HSE06 gives Cu on Ge's site in diamond-cubic Ge in Fd-3m (at the measured lattice, charge -2, spin 1/2, about Cs symmetry, nucleus: Cu with 4 Ge at 2.30 to 2.35 Å, part of the defect, 2.35 Å from the atom with the most spin) (remark: transition-metal guests' couplings missed their lab check; probably depends on the cell's size; sensitive to the k-mesh; much of the isotropic part may be the PAW potential's error; rough, as it's sensitive to the k-mesh; the orbital term is left out, and may be large) a principal ⁶³Cu hyperfine value (smallest in size) of -65.1 MHz, a principal ⁶³Cu hyperfine value (middle in size) of 67.0 MHz, a principal ⁶³Cu hyperfine value (largest in size) of -119 MHz and a core-polarization part of the isotropic ⁶³Cu hyperfine coupling of -20.7 MHz.
HSE06 gives Cu(Si) in zinc blende silicon carbide (3C polytype, charge 0, spin 3/2, about Td symmetry, nucleus: Cu with 4 C at 2.01 Å, part of the defect and with the most spin) (remark: transition-metal guests' couplings missed their lab check; much of the isotropic part may be the PAW potential's error; the orbital term is left out, and may be large) a principal ⁶³Cu hyperfine value (smallest in size) of -162 MHz, a principal ⁶³Cu hyperfine value (middle in size) of -162 MHz, a principal ⁶³Cu hyperfine value (largest in size) of -162 MHz and a core-polarization part of the isotropic ⁶³Cu hyperfine coupling of -41.5 MHz.